First-principles data

According to RPBE ΔSCF on r2SCAN+rVV10 geometries, a C atom (bonded to O and Ru, and to Ti of the surface) of intact adsorbed tricarbonyl(1,3-cyclohexadiene)ruthenium on bare TiN(100) (coverage 0.86 per nm²) (remark: not checked against measurements) has a core-level C 1s binding-energy shift (relative to C bonded to O and Ru in gaseous Ru(chd)(CO)3, after adding the adsorbate-free surface's work function) of -5.29 eV.
According to r2SCAN ΔSCF on r2SCAN+rVV10 geometries, a C atom (in a molecule with no bond to the surface; bonded to H and 2 C) of intact adsorbed acetylacetone (enol) on hydroxylated (0001) surface of α-Al2O3 with a bridging OH density of 15.3 nm⁻² (surface coverage 0.73 nm⁻²) (remark: not checked against measurements) has a shift in carbon 1s binding energy from that of carbon bonded to hydrogen and 2 carbon atoms in acetylacetone vapour of -0.80 eV, an initial-state part of the C 1s shift (relative to C bonded to H and 2 C in gaseous Hacac) of 0.06 eV and a final-state (screening) part of the C 1s shift (relative to C bonded to H and 2 C in gaseous Hacac) of -0.86 eV.
According to HSE06 ΔSCF on r2SCAN+rVV10 geometries, a C atom (bonded to 3 H and N; one of 4 alike) of intact adsorbed SiMe2(NMe2)2 on bare AlN(10-10) (coverage 1.08 per nm²) (remark: not checked against measurements; at best metastable, as a reacted form is lower) has a ΔBE(C 1s) relative to C bonded to 3 H and 1 N in Me2Si(NMe2)2(g) of 0.50 eV.
According to PBEsol ΔSCF on r2SCAN+rVV10 geometries, a C atom (in a molecule with no bond to the surface; bonded to H, 2 C and Ru; one of 5 alike) of intact adsorbed RuCpEt(CO)2 on amorphous SiO2 surface at a coverage of 4.1 OH per nm² (surface coverage 0.69 nm⁻²) (remark: not checked against measurements; one small patch, and a learned potential made the glass; the surface is metastable, as it has a lower form) has a core-level C 1s binding-energy shift (relative to C bonded to H, 2 C and Ru in gaseous RuCpEt(CO)2) of -0.50 eV.
According to RPBE ΔSCF on r2SCAN+rVV10 geometries, a C atom (in C5H13O2Si; bonded to 3 H and C) of reacted Si(nPr)(OMe)3 (split into C5H13O2Si (on Mo) and CH3O (on Mo)) on clean (110) surface of molybdenum (surface coverage 0.65 nm⁻²) (remark: not checked against measurements; other products may be lower) has a core-level C 1s binding-energy shift (relative to C bonded to 3 H and C in gaseous Si(nPr)(OMe)3, after adding the adsorbate-free surface's work function) of -1.03 eV.
At the r2SCAN ΔSCF on r2SCAN+rVV10 geometries level, a C atom (in CH3O; bonded to 3 H and O) of reacted HCHO (turned into CH3O (with H from the slab, on Ru)) on Ru(0001), with a full layer of H in fcc hollows (coverage 0.99 per nm²) (remark: not checked against measurements; other products may be lower) shows a vacuum-referenced C 1s BE shift (adsorbate-free substrate's work function added) from the gas-phase HCHO value for C with bonds to 2 H and O of -3.63 eV, an initial-state part of the C 1s shift (relative to C bonded to 2 H and O in gaseous HCHO, after adding the adsorbate-free surface's work function) of -0.47 eV and a final-state (screening) part of the C 1s shift (relative to C bonded to 2 H and O in gaseous HCHO, after adding the adsorbate-free surface's work function) of -3.16 eV.
According to PBEsol ΔSCF on r2SCAN+rVV10 geometries, a C atom (in C5H9O2; bonded to 2 C and O) of reacted acetylacetone (enol) (turned into C5H9O2 (with H from the slab, on Si)) on Si(110), with one H on each top Si atom (coverage 0.80 per nm²) (remark: not checked against measurements; other products may be lower) has a C 1s core-level shift relative to C bonded to O and 2 C in gas-phase Hacac (heavy-atom neighbors at 1.31, 1.38 and 1.49 Å) of -1.88 eV.
At the RPBE ΔSCF on r2SCAN+rVV10 geometries level, a C atom (bonded to 3 H and N; one of 4 alike) of intact adsorbed SiMe2(NMe2)2 on bare RuAl(110) (coverage 1.00 per nm²) (remark: not checked against measurements; the hole is probably overscreened in this small cell) shows an E_B(C 1s) + Φ(adsorbate-free surface) − E_B(C 1s, C bonded to 3 H and N in SiMe2(NMe2)2 gas) of -0.55 eV.
At the r2SCAN ΔSCF on r2SCAN+rVV10 geometries level, a C atom (in C3H9Si; bonded to 3 H and Si; C-Si 1.87 Å) of the adsorbed product of the step SiMe3(NMe2) → SiMe3* + NMe2* on bare (0001) β-Si3N4 (surface coverage 0.67 nm⁻²) (remark: not checked against measurements; the surface is metastable, as it has a lower form; the product may have lower forms) shows a C 1s core-level shift relative to C bonded to 3 H and one Si in gas-phase SiMe3(NMe2) of 0.07 eV, a C 1s BE shift (initial-state only, vs. C bound to 3 H and Si in TMSDMA gas) of 1.24 eV and a C 1s final-state shift relative to C bonded to 3 H and Si in gas-phase DMATMS of -1.17 eV.
At the r2SCAN ΔSCF on r2SCAN+rVV10 geometries level, a C atom (bonded to 3 H and N; one of 8 alike) of intact adsorbed Ti(NMe2)4 on bare Ir(111) (coverage 0.98 per nm²) (remark: not checked against measurements) shows a ΔE_B(C 1s) vs. gas-phase Ti[N(CH3)2]4 (C bonded to 3 H and N) after adding Φ of the adsorbate-free surface to the Fermi-referenced E_B of -0.10 eV, an initial-state part of the C 1s shift (relative to C bonded to 3 H and N in gaseous Ti(NMe2)4, after adding the adsorbate-free surface's work function) of 2.13 eV and a final-state (screening) part of the C 1s shift (relative to C bonded to 3 H and N in gaseous Ti(NMe2)4, after adding the adsorbate-free surface's work function) of -2.23 eV.
According to HSE06 ΔSCF on r2SCAN+rVV10 geometries, a C atom (in C6H17HfN2; bonded to 3 H and N; one of 2 alike) of the adsorbed product of the step O-Hf(NEtMe)3* → O-HfH(NEtMe)2* + MeN=CHMe (earlier: Hf(NEtMe)4 binds at O-H and loses NEtMe as HNEtMe) on hydroxylated monoclinic HfO2(-111) surface (2.3 terminal OH/nm², 2.3 bridging OH/nm²) (surface coverage 0.76 nm⁻²) (remark: not checked against measurements; the product may have lower forms) has an E_B(C 1s) − E_B(C 1s of C bonded to 3 H and one N in gaseous TEMAH) of -0.18 eV.
According to PBEsol ΔSCF on r2SCAN+rVV10 geometries, a C atom (bonded to O and Co, and to Cu of the surface; one of 2 alike) of intact adsorbed CoCp(CO)2 on clean (111) surface of copper (surface coverage 1.14 nm⁻²) (remark: not checked against measurements) has a ΔBE(C 1s) vs. C bonded to O and Co in CpCo(CO)2(g), adsorbate-free work function added of -1.89 eV.
At the PBEsol ΔSCF on r2SCAN+rVV10 geometries level, a C atom (in C8H25HfN4; bonded to 3 H and N; one of 8 alike) of reacted Hf(NMe2)4 (turned into C8H25HfN4 (with H from the slab, on O)) on 4H-SiC(0001) surface with one OH bonded to each topmost Si atom (surface coverage 1.02 nm⁻²) (remark: not checked against measurements; an idealized termination; other products may be lower) shows a C 1s BE shift from C attached to 3 H and one N in TDMAHf vapor of -0.50 eV.
According to RPBE ΔSCF on r2SCAN+rVV10 geometries, a C atom (in CF; bonded to F, and to 2 Si and 2 Co of the surface) of reacted CF2 (split into CF (on Co and Si) and F (on Si)) on Si-terminated bare CoSi2(111) surface (outermost trilayer Si-Co-Si) (surface coverage 0.91 nm⁻²) (remark: not checked against measurements; other products may be lower) has a ΔBE(C 1s) vs. C bonded to 2 F in gas-phase CF2, after adding the work function Φ of the adsorbate-free surface of -8.13 eV.
At the r2SCAN ΔSCF on r2SCAN+rVV10 geometries level, a C atom (bonded to O and Mo, and to Ni and Al of the surface; one of 2 alike) of intact adsorbed Mo(CO)6 on bare NiAl(110) (coverage 1.08 per nm²) (remark: not checked against measurements; at best metastable, as a reacted form is lower) shows a chemical shift ΔE_b of the C 1s photoelectron line after adding the work function of the surface without adsorbates, taking C attached to O and Mo in gas-phase Mo hexacarbonyl as zero of -3.14 eV, an initial-state part of the C 1s shift (relative to C bonded to O and Mo in gaseous hexacarbonylmolybdenum, after adding the adsorbate-free surface's work function) of 0.47 eV and a final-state (screening) part of the C 1s shift (relative to C bonded to O and Mo in gaseous hexacarbonylmolybdenum, after adding the adsorbate-free surface's work function) of -3.61 eV.
At the RPBE ΔSCF on r2SCAN+rVV10 geometries level, a C atom (in C5H7O; bonded to 3 H and C; one of 2 alike) of reacted acetylacetone (enol) (split into C5H7O (on Ta) and OH (on Ta)) on TaN(100) (cubic, clean, distorted) (surface coverage 0.65 nm⁻²) (remark: not checked against measurements; the thin slab distorts; the surface is metastable, as it has a lower form; the slab is probably too thin, so it may be 0.4 eV off; other products may be lower) shows a core-level C 1s binding-energy shift (relative to C bonded to 3 H and C in gaseous Hacac, 1.49 Å from its heavy neighbour, after adding the adsorbate-free surface's work function) of -3.19 eV.
According to PBEsol ΔSCF on r2SCAN+rVV10 geometries, a C atom (in C5H5Co; bonded to H, 2 C and Co; one of 5 alike) of reacted CoCp(CO)2 (split into C5H5Co (on Si and Ti), CO (on Ti) and CO (on Si and Ti)) on bare C54-TiSi2(001) (coverage 0.64 per nm²) (remark: not checked against measurements; the thin slab distorts; the surface is metastable, as it has a lower form; other products may be lower) has a core-level C 1s binding-energy shift (relative to C bonded to H, 2 C and Co in gaseous CoCp(CO)2, after adding the adsorbate-free surface's work function) of -2.59 eV.
At the r2SCAN ΔSCF on r2SCAN+rVV10 geometries level, a C atom (bonded to 3 H and C; 0.9 Å above the adsorbate-free surface's top heavy atom) of intact adsorbed Si(OEt)4 on pristine am-InGaZnO4 surface (surface coverage 0.86 nm⁻²) (remark: not checked against measurements; one small patch, and a learned potential made the glass; at best metastable, as a reacted form is lower) shows a core-level C 1s binding-energy shift (relative to C bonded to 3 H and C in gaseous Si(OEt)4) of 0.36 eV, an initial-state part of the C 1s shift (relative to C bonded to 3 H and C in gaseous Si(OEt)4) of 1.61 eV and a final-state (screening) part of the C 1s shift (relative to C bonded to 3 H and C in gaseous Si(OEt)4) of -1.25 eV.